Calculated properties

formula	case	theory	remark	result
SiH$_{3}$SiH$_{2}$* on Si-terminated Mo$_{3}$Si(110) precovered by N(CH$_{3}$)$_{2}$* at 3.7 nm⁻²	supercell area of 1.35 nm²	RPBE//rev-vdW-DF2	the same calculation in rev-vdW-DF2 missed its lab check on clean surfaces; the layer rearranges into a higher form than its reference, and a lower one may exist; an adsorbate has partly split; the search may have missed a lower arrangement of the layer	energy of formation from SiH$_{4}$(g) and H$_{2}$(g) -0.58 eV; change in adsorption energy relative to the clean surface (positive = weaker binding) 0.50 eV
COOH on the (0001) surface of ruthenium precovered with 5.9 chlorine atoms per nm²	supercell area of 1.02 nm²	optB88-vdW//rev-vdW-DF2	the same calculation in rev-vdW-DF2 missed its lab check on clean surfaces	ΔE$_{f}$ (vs. H$_{2}$O(g), CH$_{4}$(g), H$_{2}$(g)) 1.18 eV; change in adsorption energy relative to the clean surface (positive = weaker binding) 0.22 eV